Compound & Symmetry & Case & Theory & Remark & Result \\
\hline
Cu$_3$K$_2$RbP$_2$ & R$\bar{3}$m & - & OFR2 & doubtful & effective mass of electrons 0.38 mₑ \\
AlB$_2$N$_3$ & I$\bar{4}$m2 & P = 12 GPa & G0W0+BSE & - & binding energy of the first direct exciton 0.306 eV; index of refraction n at a wavelength of 589 nm accounting for electron-hole attraction 2.119 \\
Al$_4$N$_3$P & P3m1 & - & MACE-MPA-0 (machine-learned potential) & - & lowest Γ-point phonon frequency excluding acoustic modes (imaginary reported as negative) 106.4 1/cm \\
ZnPtPdSc$_2$ & Cm & - & MACE-MPA-0 (machine-learned potential) & - & volume 18.4 Å3/atom \\